| Compound | Space group | Case | Functional | Remark | E_surf [J/m^2] |
|---|---|---|---|---|---|
| Ti₉GeO₂₀ | C2/m | (010) slab | r²SCAN | - | 0.6 |
| ScIr3B | Pm-3m | (110) surface | r²SCAN | - | 2.3 |
| HfZr4O | C2/c | (331) surface | r²SCAN | - | 1.9 |
| Hf₂Ge | I4/mcm | (103) slab | r²SCAN | - | 2.3 |
| MnFe₈ | I4/mmm | (321) slab | r²SCAN | - | 2.6 |
| 1T-vanadium diselenide | - | (0001) slab | r²SCAN+rVV10 | - | 0.2 |
| SmAg₂Zn₃ | P6/mmm | (303̄1) slab | r²SCAN | - | 1.2 |
| Ca₆TiO₈ | Fm3̄m | (210) slab | r²SCAN | - | 1.2 |
| Sr6YSc(BO3)6 | R-3 | (02-21) surface | r²SCAN | - | 1.0 |
| Cd4ZnTe5 | R3m | (11-23) surface | r²SCAN | - | 0.3 |
| Be2PbSiAs4 | I-4 | (100) surface | r²SCAN | - | 0.8 |
| LiTiGa6 | P4/mmm | (201) surface | r²SCAN | - | 0.8 |
| TiSnO₄ | Cmmm | (100) slab | r²SCAN+rVV10 | - | 1.5 |
| TaW₂ | Fmmm | (001) slab | r²SCAN+rVV10 | - | 3.6 |
| Ti₂Si | I4/mcm | (211) slab | PBEsol | - | 2.4 |
| Hg₄BeSe₅ | I4̄ | (132) slab | r²SCAN | - | 0.2 |
| beta-C2S | - | (100) slab | r²SCAN | - | 0.9 |
| Cs₂Cr₃Te₆ | C2/m | (101̄) slab | r²SCAN | - | 0.3 |
| Y₅Si₃H | P6₃/mcm | (101̄1) slab | r²SCAN | - | 1.3 |
| B20 RuGe | P213 | (110) surface | r²SCAN | - | 1.8 |
| Na2PtO2 | Immm | (010) surface | r²SCAN | - | 0.8 |
| CdZnTe₂ | I4̄2d | (103) slab | r²SCAN+rVV10 | - | 0.5 |
| BaPd₃Sn₂ | P6mm | (202̄1) slab | r²SCAN | - | 0.7 |
| BaGeTeO₆ | P6̄c2 | (202̄3) slab | r²SCAN+rVV10 | may be polar | 1.2 |